Within RPBE//rev-vdW-DF2, SiHCH2CHCH2* on the Si-terminated RhSi(011) surface (MnP structure type, axes b < a < c) (remark: the same calculation in rev-vdW-DF2 missed its lab check) is found to have a formation energy (against CH4(g), SiH4(g) and H2(g)) of 2.61 eV.
A C atom (in C6H6N; bonded to N and 2 C) of the adsorbed product of the step OH* + aniline → NHPh* + H2O on hydroxylated (-111) surface of monoclinic ZrO2 with 4.5 bridging OH groups per nm² (adsorbed at an areal density of 0.75/nm²) was studied in r2SCAN ΔSCF on r2SCAN+rVV10 geometries (remark: not checked against measurements; the product may have lower forms), where its core-level C 1s binding-energy shift (relative to C bonded to N and 2 C in gaseous aniline) equals -1.35 eV, its initial-state part of the C 1s shift (relative to C bonded to N and 2 C in gaseous aniline) equals 0.05 eV and its final-state (screening) part of the C 1s shift (relative to C bonded to N and 2 C in gaseous aniline) equals -1.40 eV.
Within rev-vdW-DF2, Hf(N(CH3)2)2(NH) adsorbed on Hf/N-terminated HfN(100) (remark: the program warned about an electronic state) is found to have a shortest bond from adsorbate Hf to surface N of 2.08 Å, a shortest bond from adsorbate Hf to surface Hf of 3.08 Å, a shortest bond from adsorbate N to surface Hf of 2.13 Å, a longest Hf-N bond length within the adsorbate of 2.25 Å and a longest C-N bond length within the adsorbate of 1.48 Å.
Within LDA, polar orthorhombic (Pca21) HfO2 ((111) film at 0% biaxial strain, single domain, axis 1 the long one and 3 along the polarization as counted from fluorite) (remark: not checked against measurements) is found to have an elastic constant C44 of 97 GPa, an elastic constant C55 of 103 GPa and an elastic constant C66 of 145 GPa.